Computed values

Task: estimate the DFT (r2SCAN) result for CrCo₂ in Cmcm, #63.
Answer: Debye temperature (elastic) 618.6 K

Q: What does HISS give for a sheet of SrPb2O2Cl2 in C2/m (3 layers)?
A: The electron affinity χ is 3.02 eV.

Task: estimate the DFT (r2SCAN) result for a Rb₄KF₅(100) slab in I4/mmm, #139 (3.9 Å slab).
Answer: electron affinity χ 0.45 eV

Task: estimate the SCAN+rVV10 result for FeNi₇ in P6̄m2, #187.
Answer: DOS near EF (about ±0.4 eV) 1.012 states/eV per atom, DOS spin polarization near EF -71.69 % and highest spin magnetic moment among all atomic sites 2.747 μB

Q: What does r2SCAN+D3(BJ) give for BaMo₂F₈ in Immm, #71 (remark: not the ground state)?
A: The highest spin magnetic moment among all atomic sites is 1.923 μB.

Q: What does DFT (r2SCAN) give for a neutral Al vacancy (V(Al)) in CaAg₂AlS₄ in I4̄2m, #121 (32-atom supercell)?
A: The avg. 1NN radial relaxation around the defect (+ outward, − inward) is 0.097 Å and the max. displacement of host atoms is 0.188 Å.

Task: estimate the DFT-PBEsol result for a RuSb(010) slab in Pnma, #62 (9.5 Å slab).
Answer: DOS near EF (about ±0.4 eV) 1.018 states/eV per atom

Task: estimate the MACE-MPA-0 (machine-learned potential) result for KRb2Sn2Cl8 in P-1.
Answer: ΔHf -1.54 eV per atom

Task: estimate the PET-OMat-S (machine-learned potential) result for Ga₄AlN₃P₂ in C2, #5.
Answer: isotropic shear modulus μ (Hill approximation) 73.82 GPa, Hill Young's modulus EH 183.0 GPa, νH 0.239, Vickers hardness predicted by an empirical model 11.15 GPa, polycrystalline longitudinal sound velocity 6.828 km s⁻¹ and transverse sound velocity vt of the polycrystalline aggregate 3.997 km s⁻¹

Q: What does hybrid DFT (HSE06) give for SrZrSbAsO₈ in Cm, #8?
A: The V/N is 15.9 Å³/atom.

Q: What does r2SCAN+D3(BJ)-ATM give for a nanosheet of In₂SeS?
A: The ionization potential is 6.40 eV.

Q: What does DFT (r2SCAN) give for a neutral Mo vacancy (V(Mo)) in MoRu₂Si in P4/mmm, #123 (32-atom supercell)?
A: The DOS near EF (about ±0.4 eV) is 0.561 states/eV per atom.

Task: estimate the DFT-PBEsol result for VMo in Pm-3m.
Answer: DOS near EF (about ±0.4 eV) 0.803 states/eV per atom

Task: estimate the DFT (r2SCAN) result for the neutral S self-interstitial (Sᵢ) in Zn₇S₅SeTe in R3m, #160 (42-atom supercell).
Answer: max. displacement of host atoms 1.605 Å

Q: What does DFT (r2SCAN) give for a Hf₄Se(100) slab in I4̄2d, #122 (8.2 Å slab)?
A: The DOS near EF (about ±0.2 eV) is 1.114 states/eV per atom.

Task: estimate the DFT-PBEsol result for Ba₅AuAg₄ in P4/mmm, #123.
Answer: V/N 31.6 Å³/atom

Q: What does hybrid DFT (HSE06) give for an YbBr₂(010) slab in Pnnm, #58 (6.8 Å slab)?
A: The avg. NN distance rNN is 2.799 Å, the vertical distance between the film's topmost and bottommost nuclei is 5.937 Å and the closest atom–atom distance is 2.791 Å.

Task: estimate the SCAN0 result for a neutral Te vacancy (next to 4 Zn) in MgZn3S3Te in P3m1 (48-atom cell).
Answer: calculated width of the largest electronic gap close to EF 1.978 eV and calculated HOMO-LUMO energy gap ΔEHL 1.978 eV

Task: estimate the DFT-PBEsol result for CaZn₂Al₂ in I4/mmm, #139.
Answer: DOS near EF (about ±0.4 eV) 0.350 states/eV per atom

Q: What does DFT (r2SCAN) give for Sc₂SiO₅ in I4₁/amd, #141?
A: The V/N is 12.5 Å³/atom.

Task: estimate the DFT-PBEsol result for a neutral Hf vacancy (V(Hf)) (site 2 of 4) in Hf₄TaC₃N₂ in Cm, #8 (supercell size: 30 atoms, reference: pure elements).
Answer: formation energy E_f 5.77 eV

Task: estimate the DFT-PBEsol result for a (001) slab of CrAl₁₂ (~8 Å thick, outermost Al replaced by Ga).
Answer: DOS spin polarization near EF -10.18 %

Q: What does PBEsol+D3(BJ) give for a Cs₂Se(010) slab in Fdd2, #43 (4.8 Å slab)?
A: The ionization potential is 2.59 eV.

Q: What does hybrid DFT (HSE06) give for Al₅GaSi₆P₆ in Cm, #8?
A: The V/N is 20.4 Å³/atom.

Task: estimate the rSCAN result for a ZrAu(110) slab in P4/mmm, #123 (10.7 Å slab).
Answer: DOS near EF (about ±0.2 eV) 1.173 states/eV per atom

Q: What does DFT (LDA) give for Ni₅GeSi in P4/mmm, #123?
A: The DOS near EF (about ±0.4 eV) is 0.465 states/eV per atom.

Task: estimate the DFT (r2SCAN) result for Li replacing Cu (Li(Cu)) in La₂Ni₃CuAs₄ in P4̄m2, #115 (1 of 4 replaced).
Answer: energy of substitution -0.87 eV

Q: What does DFT (r2SCAN) give for a neutral N vacancy (V(N)) (4-fold site) in RbCaH₆N₃ in C2/c, #15 (supercell size: 44 atoms, reference: pure elements) (remark: doubtful: it includes the strain energy of another functional's geometry)?
A: The formation energy E_f is 2.93 eV.

Q: What does DFT (LDA) give for neutral Ga on the Mg site (Ga(Mg)) in Ba₂Mg₂Ga in C2/c, #15 (supercell size: 40 atoms, reference: pure elements) (remark: doubtful: it includes the strain energy of another functional's geometry)?
A: The formation energy E_f is -0.46 eV.

Q: What does DFT-PBEsol give for a neutral Cu vacancy (V(Cu)) (site 1 of 2) in Cu₆InGa in P6̄m2, #187 (supercell size: 24 atoms, reference: pure elements)?
A: The formation energy E_f is 0.76 eV.

Q: What does DFT-PBEsol give for Y₃Rh₉Sn₃Si₂ in P6̄2m, #189?
A: The DOS near EF (about ±0.4 eV) is 0.291 states/eV per atom.

Task: estimate the DFT (r2SCAN) result for Mn₂Ti₃O₈ in C2/m, #12 (remark: not the ground state).
Answer: ΔHf -2.95 eV per atom